Calculated properties

According to DFT (r2SCAN), MgPt<sub>2</sub>SrZr in I-4m2 (lattice fixed to that of SrMgTiPt<sub>2</sub>) has a ⟨d<sub>NN</sub>⟩ of 2.766 angstrom and an average of the 4 shortest interatomic distances from the Zr site of 2.654 angstrom.
According to DFT-PBEsol, LaN<sub>3</sub>W in P2<sub>1</sub>/m (lattice fixed to that of YWN<sub>3</sub>) has a ⟨d<sub>NN</sub>⟩ of 1.948 angstrom and an average of the 6 shortest interatomic distances from the La site of 2.418 angstrom.
According to hybrid DFT (HSE06), FNTh in R-3m (ε<sub>biax</sub> = +2.25% in the (0001) plane, all other strains zero) has a ⟨d<sub>NN</sub>⟩ of 2.433 angstrom, a min. F–1NN distance of 2.654 angstrom and a longest F bond length in the first coordination shell of 2.945 angstrom.
At the DFT (r2SCAN) level, STi in P6<sub>3</sub>/mmc (sheared by +3% between the [11-20] and [1-100] axes) shows a ⟨d<sub>NN</sub>⟩ of 2.467 angstrom, a min. S–1NN distance of 2.467 angstrom and a longest S bond length in the first coordination shell of 2.485 angstrom.
At the DFT (r2SCAN) level, MgAg3B in P63/mmc (on the lattice of MgRh3B) shows a ⟨d<sub>NN</sub>⟩ of 2.265 angstrom and an average of the 2 shortest interatomic distances from the Ag site of 2.128 angstrom.
At the DFT (r2SCAN) level, HgAl2 in Fm-3m (on the lattice of AuAl2) shows a ⟨d<sub>NN</sub>⟩ of 2.603 angstrom and an average of the 8 shortest interatomic distances from the Hg site of 2.603 angstrom.
At the r²SCAN+rVV10 level, ordered SnS<sub>1.5</sub>Te<sub>0.5</sub> in P3m1 (lattice fixed to that of Zr<sub>2</sub>S<sub>3</sub>Te) shows a ⟨d<sub>NN</sub>⟩ of 2.643 angstrom and a mean first-shell distance ⟨R⟩ for the Sn site of 2.597 angstrom.
According to DFT (r2SCAN), Ca<sub>3</sub>O<sub>8</sub>Ta<sub>2</sub> in C2/m (lattice fixed to that of Ca<sub>3</sub>V<sub>2</sub>O<sub>8</sub>) has a ⟨d<sub>NN</sub>⟩ of 1.918 angstrom and an average of the 4 shortest interatomic distances from the Ta site of 1.824 angstrom.